Relaxed structures from a DFT study of As on N's site next to Mn on Ga's site in GaN (P63mc)

They can include metastable forms, forms that only their symmetry keeps from distorting, and reference structures, such as a clean host or a free molecule. Many lattices were held, and may come from another functional. Learned potentials proposed many of the starting structures, and made any amorphous part.

A supercell with the defect (1 As, 77 Ga, 1 Mn and 77 N atoms, charge +1, net moment 3 μB), relaxed in HSE06:
156
Lattice="11.1438 -2.7574 5.1846 -1.592 -8.2721 10.3692 6.3679 -5.5148 -10.3692" pbc="T T T"
N 7.956 -6.433 -8.403
Ga 6.354 -7.359 -7.796
N 6.361 -7.354 -5.842
N 9.578 -7.37 -5.844
N 12.736 -7.348 -5.815
N 4.762 -4.598 -5.84
Ga 7.975 -6.498 -5.263
Ga 6.377 -9.183 -5.188
Ga 4.781 -6.429 -5.189
Ga 11.147 -6.436 -5.181
N 8.016 -6.51 -3.293
N 6.333 -3.589 -3.293
N 6.374 -9.189 -3.234
N 9.566 -9.219 -3.233
N 12.742 -9.193 -3.237
N 15.913 -9.193 -3.244
N 4.799 -6.417 -3.228
N 11.144 -6.44 -3.225
N 3.183 -3.666 -3.236
Mn 7.905 -4.629 -3.132
Ga 4.777 -10.107 -2.591
Ga 7.963 -10.112 -2.591
Ga 11.16 -10.125 -2.596
Ga 14.329 -10.111 -2.593
Ga 6.369 -7.365 -2.585
Ga 9.586 -7.398 -2.583
Ga 12.742 -7.359 -2.592
Ga 15.906 -7.359 -2.61
Ga 4.764 -4.582 -2.587
As 7.952 -4.602 -0.855
N 6.359 -12.866 -0.631
N 4.751 -10.138 -0.64
N 7.957 -10.116 -0.634
N 11.176 -10.139 -0.644
N 14.339 -10.105 -0.638
N 6.325 -7.431 -0.641
N 9.604 -7.445 -0.636
N 12.74 -7.354 -0.639
N 3.183 -7.348 -0.642
N 4.682 -4.585 -0.642
N 11.237 -4.594 -0.638
N 3.167 -1.827 -0.633
Ga 4.763 -11.962 0.006
Ga 11.159 -11.961 -0.001
Ga 7.944 -11.943 0.007
Ga 14.334 -11.94 -0.001
Ga 9.588 -9.262 0.005
Ga 6.338 -9.249 0
Ga 12.747 -9.192 -0.002
Ga 4.773 -6.431 0.002
Ga 11.15 -6.439 0.006
Ga 14.323 -6.428 -0.006
Ga 3.11 -3.669 0
Ga 1.577 -0.912 0.006
Ga 7.968 -6.714 0.061
Ga 6.13 -3.528 0.061
N 3.177 -9.183 1.944
N 6.365 -9.195 1.95
N 9.548 -14.697 1.953
N 11.15 -11.951 1.952
N 4.771 -11.949 1.967
N 7.953 -11.949 1.97
N 14.335 -11.94 1.954
N 9.561 -9.204 1.956
N 12.744 -9.19 1.952
N 7.961 -6.469 1.976
N 1.588 -6.432 1.95
N 4.777 -6.431 1.953
N 11.141 -6.431 1.955
N 3.171 -3.679 1.95
N 6.338 -3.656 1.977
N 9.579 -3.66 1.977
Ga 6.36 -12.869 2.59
Ga 9.559 -12.864 2.585
Ga 12.743 -12.862 2.591
Ga 4.767 -10.098 2.575
Ga 7.96 -10.102 2.583
Ga 11.156 -10.116 2.595
Ga 14.336 -10.103 2.591
Ga 6.351 -7.364 2.609
Ga 9.567 -7.369 2.609
Ga 12.734 -7.353 2.586
Ga 3.179 -7.348 2.587
Ga 1.583 -4.597 2.594
Ga 4.756 -4.602 2.608
Ga 7.957 -4.597 2.554
Ga 11.162 -4.601 2.611
Ga 3.19 -1.844 2.576
Ga 6.366 -1.815 2.611
N 9.562 -12.873 4.539
N 12.734 -12.866 4.543
N 1.629 -10.109 4.539
N 4.782 -10.079 4.523
N 7.962 -10.096 4.537
N 11.143 -10.113 4.546
N 12.697 -7.357 4.537
N 3.187 -7.341 4.54
N 1.596 -4.587 4.545
N 7.954 -4.599 4.515
N 14.318 -15.628 4.556
N 6.359 -12.871 4.59
N 6.364 -7.355 4.553
N 9.543 -7.357 4.552
N 4.779 -4.601 4.551
N 11.139 -4.598 4.556
Ga 4.724 -11.902 5.106
Ga 7.994 -11.927 5.112
Ga 12.733 -14.7 5.187
Ga 11.15 -11.947 5.183
Ga 14.321 -11.944 5.177
Ga 3.194 -9.17 5.183
Ga 6.372 -9.186 5.187
Ga 9.559 -9.19 5.186
Ga 12.732 -9.191 5.181
Ga 1.602 -6.422 5.184
Ga 4.777 -6.435 5.19
Ga 7.954 -6.43 5.176
Ga 11.125 -6.436 5.187
Ga 3.193 -3.689 5.186
Ga 6.372 -3.678 5.176
Ga 9.538 -3.682 5.171
N 12.731 -14.7 7.137
N 7.953 -11.951 7.092
N 11.132 -11.949 7.136
N 3.17 -9.164 7.135
N 6.367 -9.189 7.143
N 9.546 -9.2 7.137
N 1.586 -6.427 7.137
N 4.781 -6.442 7.14
N 7.96 -6.431 7.132
N 11.138 -6.438 7.135
Ga 9.558 -12.885 7.784
Ga 12.736 -12.864 7.772
Ga 1.593 -10.1 7.781
Ga 4.758 -10.055 7.785
Ga 7.95 -10.097 7.785
Ga 11.143 -10.11 7.777
Ga 9.547 -7.352 7.772
Ga 0.001 -7.348 7.782
Ga 3.176 -7.332 7.778
Ga 6.374 -7.347 7.779
N 11.159 -10.1 9.731
N 4.725 -10.018 9.733
N 8.01 -10.035 9.732
N 6.381 -7.355 9.731
N 3.169 -7.315 9.732
N 9.566 -7.322 9.724
Ga 11.213 -11.937 10.373
Ga 8.197 -11.814 10.433
Ga 6.373 -9.185 10.379
Ga 3.14 -9.13 10.373
Ga 9.594 -9.136 10.373
N 11.149 -11.942 12.326
N 6.371 -9.19 12.329
N 9.558 -9.183 12.325
Ga 7.964 -10.089 12.98
